1. Cd<sub>7</sub>S<sub>5</sub>Se<sub>2</sub> in I-4m2, No. 119, neutral selenium interstitial (Se<sub>i</sub>), 28 atoms per supercell, pure elements as reference: GGA-PBEsol E<sub>f</sub> 1.63 eV
2. ordered Sn<sub>0.125</sub>Ge<sub>0.75</sub>Si<sub>0.125</sub> in Amm2, No. 38, neutral germanium vacancy defect (Vac<sub>Ge</sub>) (site 1 of 4), 32 atoms per supercell, pure elements as reference: DFT-LDA (remark: doubtful: it includes the strain energy of another functional's geometry) E<sub>f</sub> 2.03 eV
3. Ca<sub>2</sub>GaP<sub>3</sub>Pd<sub>7</sub> in I-4m2, No. 119, neutral calcium antisite on the palladium site (Ca<sub>Pd</sub>) (site 3 of 4), 26 atoms per supercell, pure elements as reference: MACE-MPA-0 (machine-learned potential) E<sub>f</sub> 0.16 eV
4. Ga<sub>2</sub>Pt<sub>2</sub>Rh in P-3m1, No. 164, neutral rhodium antisite on the gallium site (Rh<sub>Ga</sub>), 45 atoms per supercell, pure elements as reference: r²SCAN-L (remark: doubtful: it includes the strain energy of another functional's geometry) E<sub>f</sub> 2.87 eV
5. CuI<sub>3</sub> in P-1, No. 2, neutral interstitial oxygen (O<sub>i</sub>), Cu-rich case, periodic cell with 32 atoms: r²SCAN+D3(BJ)-ATM (remark: doubtful: it includes the strain energy of another functional's geometry) E<sub>f</sub> 0.20 eV
6. Cu5AsSe6 in C2/m, neutral Se vacancy (site 2 of 2), 36-atom cell, from the pure elements: HSE (remark: doubtful: it includes the strain energy of another functional's geometry) E<sub>f</sub> 0.16 eV
7. ordered Sn<sub>0.8</sub>Ge<sub>0.2</sub>Te in C2/m, No. 12, neutral tin antisite on the tellurium site (Sn<sub>Te</sub>) (site 3 of 3), 30 atoms per supercell, pure elements as reference: r²SCAN (remark: doubtful) E<sub>f</sub> 1.05 eV
8. La<sub>8</sub>P<sub>4</sub>S<sub>3</sub> in C2/m, No. 12, neutral lanthanum vacancy defect (Vac<sub>La</sub>) (next to 3 P and 3 S), 30 atoms per supercell, pure elements as reference: PET-MAD-S 1.6 (machine-learned potential) E<sub>f</sub> 3.99 eV